{"formula": "OH-terminated α-cristobalite SiO2(101) with 4.9 single Si-OH groups per nm²", "case": "band of the O-H stretch of weakly hydrogen-bonded OH bonded to Si (the lower in wavenumber of 2 such; one mode per cell) at the reacting site before the step Mg-O-H* + Hf(NMe2)4 → Mg-O-Hf(NMe2)3* + HNMe2 (earlier: MgCp2 binds at O-H and loses Cp as CpH, then H2O replaces the grafted group's Cp with OH, releasing CpH), cell covering 1.6 square nanometres", "xc": "r²SCAN+rVV10", "remark": "such values missed their lab check in r2SCAN+rVV10; other bonds also changed, which the equation doesn't show; rough for a hydrogen-bonded group", "anharmonic wavenumber (Morse estimate) [cm-1]": 3433}